compound & system & functional & remark & binding energy (positive if bound) relative to a free NH2 radical, charge +1 before and after [eV] \\
\hline
a Ga dangling bond (backed by three N) with added NH2 near the interface of HfO2 on GaN(0001) & 0.7 Å into the GaN from interface 1, the Ga face, (0001), of GaN against HfO2 & HSE & one site in one model; the site was built around H, so may be tight; a lower structure may be missing; its depth differs with its charge; not checked against measurements & 1.45 \\